Simulation summary

[r²SCAN+rVV10] hydrogenated amorphous silicon carbon nitride (SiCN:H) with 39 at.% H (model composition Si36N22C28H54), reaction Si-N + HF → Si-F + H-N of one molecule with one Si-N bond, mean over 3 typical bonds (remark: barely checked against measurements; the glass is a bond-switching model; probably about 0.2 eV too low, to judge by coupled cluster on molecules; at some sites the attacked bond doesn't fully break; at some sites a higher saddle may lie on the way): transition-state energy relative to the gas-phase molecule and pristine glass = 0.77 eV, transition-state energy above the molecule's lowest state beside the bond = 1.30 eV
[optB88-vdW//r²SCAN+rVV10] amorphous SiO2 with 4.1 OH per nm², reaction [C2H3O2]* + MoO2Cl2 → Cl* + [C2H3O2]MoO2Cl at a full inhibitor layer of acetic acid (bound by AcOH + OH* → C2H3O2* + H2O; 3.4 per nm²), 1.45 nm² cell (remark: not checked against measurements; a higher saddle may lie on the way; an unconfirmed saddle; one patch of a glass that a learned potential made; the slab has a lower form): apparent activation energy relative to the separated reactants = 0.72 eV, activation barrier from the adsorbed state = 1.53 eV
[r²SCAN+rVV10] Cl-covered Si(001)-2×1, reaction SiH2(g) + Cl* → SiH2Cl* (insertion in a surface bond) at a surface Ge atom next to Ge, 2.36 nm² cell (remark: not checked against measurements; a lower path may exist; a structure isn't fully relaxed): TS energy vs. separated reactants = -1.86 eV
[rev-vdW-DF2//r²SCAN+rVV10] amorphous Al2O3 with 7.2 OH per nm², reaction [C2H3O2]* + WCl5 → Cl* + [C2H3O2]WCl4* at a full inhibitor layer of acetic acid (bound by AcOH + OH* → C2H3O2* + H2O; 5.4 per nm²), 1.11 nm² cell (remark: not checked against measurements; from a constrained structure, not a true saddle; one patch of a glass that a learned potential made; the reference layer relaxed to a lower form; the slab has a lower form): apparent activation energy relative to the separated reactants = 1.11 eV, activation barrier from the adsorbed state = 2.21 eV
[optB88-vdW//r²SCAN+rVV10] clean TiN(100), reaction Mo(PhEt)2 → Mo(PhEt)* + PhEt* (Mo(PhEt)2 = bis(ethylbenzene)molybdenum) at a full inhibitor layer of butanethiol (bound by BuSH → C4H9S* + ½ H2; 5.6 per nm²), less one molecule per cell,, 1.78 nm² cell (remark: not checked against measurements; a structure isn't fully relaxed; from a constrained structure, not a true saddle; the inhibitors move aside, over an unknown barrier; the reference layer relaxed to a lower form): apparent activation energy relative to the separated reactants = 7.38 eV, shift of the transition-state energy by the inhibitor, inhibited less uninhibited surface, each at its best site = 7.54 eV
[rev-vdW-DF2//r²SCAN+rVV10] bare tungsten(110), reaction Hf(MeCp)2Me(OMe) → Hf(MeCp)2(OMe)* + Me* (Hf(MeCp)2Me(OMe) = methoxo(methyl)bis(methylcyclopentadienyl)hafnium) at a full inhibitor layer of pyridine (bound by pyridine → C5H4N* + ½ H2; 4.7 per nm²), 1.48 nm² cell (remark: not checked against measurements; from a constrained structure, not a true saddle): apparent activation energy relative to the separated reactants = 4.25 eV, activation barrier from the adsorbed state = 4.85 eV, shift of the transition-state energy by the inhibitor, inhibited less uninhibited surface, each at its best site = 6.79 eV
[rev-vdW-DF2//r²SCAN+rVV10] bare molybdenum(110), reaction Ru(tmm)(CO)3 → C7H5O3Ru* + H* (by C-H scission; Ru(tmm)(CO)3 = tricarbonyl(trimethylenemethane)ruthenium) at a full inhibitor layer of (dimethylamino)trimethylsilane (bound by SiMe3(NMe2) → SiC5H14N* + ½ H2; 2.0 per nm²), 1.54 nm² cell (remark: not checked against measurements; the top may be a constrained point on the way into the layer): apparent activation energy relative to the separated reactants = 0.35 eV, shift of the transition-state energy by the inhibitor, inhibited less uninhibited surface, each at its best site = 4.96 eV
[HSE06-D3(BJ)//r²SCAN+rVV10] β-Si3N4(0001) with 6.0 OH and 6.0 NH per nm², reaction O-H* + HfCl4 → O-HfCl3* + HCl at a full inhibitor layer of bis(dimethylamino)dimethylsilane (bound by SiMe2(NMe2)2 + H* → SiC4H12N* + C2H7N; 2.0 per nm²), less one molecule per cell,, 1.50 nm² cell (remark: not checked against measurements; from a constrained structure, not a true saddle; the slab has a lower form): apparent activation energy relative to the separated reactants = -0.34 eV, activation barrier from the adsorbed state = 1.53 eV, shift of the transition-state energy by the inhibitor, inhibited less uninhibited surface, each at its best site = -0.36 eV